1. gas-phase oxygen atom transfer reaction MoO₃ + CO → MoO₂ + CO₂: ωB97X-D3(BJ) Mo Hirshfeld charge (first product) 0.78 e, length of the newly formed C–O bond in the second product 1.16 Å, C–O Mayer bond order in the second product (new bond) 2.11, Hirshfeld charge on C in the second product 0.35 e
2. gas-phase abstraction from MoO₂I₂ by CH₃ to form MoO₂I and CH₃I: ωB97X-D3(BJ) Mo Hirshfeld charge (first product) 0.79 e, length of the newly formed C–I bond in the second product 2.12 Å, C–I Mayer bond order in the second product (new bond) 1.05, Hirshfeld charge on C in the second product -0.12 e
3. the gas-phase abstraction MoOCl3 + SiH3 → MoOCl2 + SiH3Cl: ωB97X-D3(BJ) Mo Hirshfeld charge (first product) 0.73 e, length of the newly formed Si–Cl bond in the second product 2.05 Å, Si–Cl Mayer bond order in the second product (new bond) 1.13, Hirshfeld charge on Si in the second product 0.34 e
4. gas-phase reaction MoOCl4 + Si(OSiH3)3 → MoOCl3 + SiCl(OSiH3)3, second reactant: a molecular model of an E′ centre, which is a threefold Si with an unpaired electron; surface modeled: silica: ωB97X-D3(BJ) Mo Hirshfeld charge (first product) 0.76 e, length of the newly formed Si–Cl bond in the second product 2.06 Å, Si–Cl Mayer bond order in the second product (new bond) 1.12, reaction-site Si charge in product 2 (Hirshfeld partitioning) 0.57 e
5. gas-phase abstraction from MoI₄ by SiH₃ to form MoI₃ and SiH₃I: ωB97X-D3(BJ) Mo Hirshfeld charge (first product) 0.35 e, length of the newly formed Si–I bond in the second product 2.42 Å, Si–I Mayer bond order in the second product (new bond) 1.14, Hirshfeld charge on Si in the second product 0.28 e
6. gas-phase abstraction from MoCl₅ by SiCl₃ to form MoCl₄ and SiCl₄: ωB97X-D3(BJ) Mo Hirshfeld charge (first product) 0.61 e, length of the newly formed Si–Cl bond in the second product 2.02 Å, Si–Cl Mayer bond order in the second product (new bond) 1.25, Hirshfeld charge on Si in the second product 0.34 e
7. the gas-phase abstraction MoO2Cl2 + CH3 → MoO2Cl + CH3Cl: ωB97X-D3(BJ) Mo Hirshfeld charge (first product) 0.86 e, length of the newly formed C–Cl bond in the second product 1.77 Å, C–Cl Mayer bond order in the second product (new bond) 0.97, Hirshfeld charge on C in the second product -0.08 e
8. abstraction reaction MoCl₅ + H → MoCl₄ + HCl in the gas phase: ωB97X-D3(BJ) Mo Hirshfeld charge (first product) 0.61 e, length of the newly formed H–Cl bond in the second product 1.28 Å, H–Cl Mayer bond order in the second product (new bond) 0.99
9. abstraction reaction MoCl₄ + H → MoCl₃ + HCl in the gas phase: ωB97X-D3(BJ) Mo Hirshfeld charge (first product) 0.56 e, length of the newly formed H–Cl bond in the second product 1.28 Å, H–Cl Mayer bond order in the second product (new bond) 0.99